Calculated properties

With r²SCAN, from the Fermi surface, we obtain for tetragonal CsNdIr₄Si₄ (P4/mmm, tetragonal) a mean plasma frequency of 2.96 eV.

Calculations on tetragonal Ta₂W₂As (P4mm, tetragonal) with r²SCAN, from the Fermi surface yield a mean plasma frequency of 4.04 eV.

With r²SCAN, from the Fermi surface, we obtain for monoclinic WIr₂ (P2₁/m, monoclinic) a mean plasma frequency of 2.57 eV.

With r²SCAN, from the Fermi surface, we obtain for orthorhombic Ce₂Ir₃Al₉ (Cmcm, orthorhombic) a mean plasma frequency of 1.90 eV.